## BaPdSn3, (100) film, about 10 Å thick, with Au for the outermost Pd
HISS+SOC results
remark: doubtful
density of states within about 0.2 eV of the Fermi level: 0.230 states/eV per atom

## tetragonal Pt4GaSi [P4/mmm]
r2SCAN+SOC results
density of states within about 0.4 eV of the Fermi level: 0.189 states/eV per atom